| compound | space group | method | remark | E_form [eV per atom] |
|---|---|---|---|---|
| Cd7HgSe6Te2 | Amm2 | r2SCAN+D3(BJ) | doubtful: it includes the strain energy of another functional's geometry | -0.61 |
| Ca3Cu2O4Cl2 | I4/mmm | r2SCAN+D3(BJ) | - | -2.28 |